Simulation summary

V2CAs2 in R-3m / DFT-LDA / DOS within ~0.2 eV of EF: 0.688 states/eV per atom
Ta2Au in C2/m, on the lattice of V2Au / r2SCAN-L / DOS within ~0.2 eV of EF: 0.720 states/eV per atom
TiTaCu5Pt in Pmm2 / r2SCAN meta-GGA / DOS within ~0.2 eV of EF: 0.667 states/eV per atom / shear modulus (VRH average): 45.07 GPa / E_Hill: 124.3 GPa / νH: 0.379 / longitudinal sound velocity vl (polycrystalline): 4.520 km s⁻¹ / speed of sound (shear waves, polycrystal): 1.995 km s⁻¹
Mg5NiIn in P4/mmm, +1.5% biaxial strain in the (001) plane / WC / DOS within ~0.2 eV of EF: 0.397 states/eV per atom